Simulation summary

At the DFT-r2SCAN level, rhombohedral NaBiTi2O6 (No. 146) (under biaxial strain of +2.4% in the (0001) plane, other dimensions fixed) (remark: doubtful) shows a hole mass (harmonic mean over directions) of 6.852 m_e.
According to MVS, monoclinic Ca2LaLuCu2Se6 (No. 6) (remark: doubtful) has a hole mass (harmonic mean over directions) of 1.060 m_e.